Simulation summary

## HfZrO4 (HZO) in I41/a
PBE results
enthalpy of formation: -3.47 eV per atom

## Fe3TeO6 in R-3
PBE+U results
enthalpy of formation: -1.59 eV per atom

## TiSiC2 in R3m
PBE results
enthalpy of formation: -0.10 eV per atom

## AsSbSeTe2 in Cm
rev-vdW-DF2 results
enthalpy of formation: -0.10 eV per atom

## TaWGe2 in R-3m
PBE results
enthalpy of formation: 0.50 eV per atom

## MgZr2O5 in Cmcm
MACE-MPA-0 (machine-learned potential) results
enthalpy of formation: -3.32 eV per atom

## MoTi2Se6 in C2/m
PET-OMat-S (machine-learned potential) results
remark: doubtful: it includes the strain energy of another functional's geometry
enthalpy of formation: -0.86 eV per atom

## SnBiSbTe4 in I-4m2
PET-OMAD-S+D3(BJ) (machine-learned potential) results
enthalpy of formation: -0.07 eV per atom

## NbWS3Te in P3m1
PBE results
remark: doubtful: it includes the strain energy of another functional's geometry
enthalpy of formation: -0.71 eV per atom

## GeSc2Se2Te2 in R3m
rev-vdW-DF2 results
enthalpy of formation: -1.08 eV per atom

## Ti4ZrSe10 in P-3m1
LDA results
remark: doubtful: it includes the strain energy of another functional's geometry
enthalpy of formation: -1.18 eV per atom

## Ba3CaSi8 in Cmmm
PBEsol results
enthalpy of formation: -0.36 eV per atom

## Ti2ZrN3 in I4/mmm
PET-OMat-S (machine-learned potential) results
enthalpy of formation: -1.74 eV per atom

## Ni2InSn in Fm-3m
MACE-MPA-0 (machine-learned potential) results
enthalpy of formation: -0.05 eV per atom

## Ta3TiSe8, sheet
PBEsol results
remark: doubtful: it includes the strain energy of another functional's geometry
enthalpy of formation: -0.84 eV per atom

## CoGe (cobalt monogermanide) in F-43m
LAK results
enthalpy of formation: 0.81 eV per atom

## LuNbN2Br2, two-dimensional (2D) nanosheet
PBEsol results
remark: doubtful
enthalpy of formation: -1.54 eV per atom

## GeSiO4 in Ima2
revTPSS results
remark: doubtful: it includes the strain energy of another functional's geometry
enthalpy of formation: -2.11 eV per atom

## PbTi2NbO6 in P4/mmm
PBEsol results
enthalpy of formation: -2.07 eV per atom

## GeTi2C2Sn in P3m1
PBE results
enthalpy of formation: 0.21 eV per atom

## ZrTiSe4 in P21/m
LDA results
enthalpy of formation: -1.19 eV per atom

## SOD-magnesium oxide
SevenNet-0 (machine-learned potential) results
enthalpy of formation: -2.59 eV per atom
experimental value: MgO (periclase, Fm-3m): formation enthalpy = -601.7 kJ/mol (298 K, coarse crystals)

## La2Co6Ge3 in P-62m
PBE results
enthalpy of formation: -0.26 eV per atom

## Y2Bi2AsCl in P3m1
PET-OMat-S (machine-learned potential) results
remark: doubtful: it includes the strain energy of another functional's geometry
enthalpy of formation: -0.71 eV per atom

## Ti2SSe3, two-dimensional (2D) nanosheet
PBE results
enthalpy of formation: -1.17 eV per atom

## NbVReWS8 in Pmm2
r2SCAN+D3(BJ) results
enthalpy of formation: -0.94 eV per atom

## Cu2PBr in P-6m2
PBE results
remark: doubtful: it includes the strain energy of another functional's geometry
enthalpy of formation: 0.13 eV per atom

## Ni2AgCu3 in Pm
revPBE results
remark: doubtful: it includes the strain energy of another functional's geometry
enthalpy of formation: 0.14 eV per atom

## Sc4C2Ge in R3m
optB86b-vdW results
remark: doubtful: it includes the strain energy of another functional's geometry
enthalpy of formation: -0.29 eV per atom

## YAu2Si2 in I4/mmm
PET-OMAD-S (machine-learned potential) results
enthalpy of formation: -0.65 eV per atom

## Hf4Se3S5 in Cm, Cm ordering, 58% unlike pairs
PET-OMAD-S (machine-learned potential) results
remark: doubtful: it includes the strain energy of another functional's geometry
enthalpy of formation: -1.50 eV per atom

## HfZrTi2O8 in C2/m
PBEsol results
enthalpy of formation: -3.17 eV per atom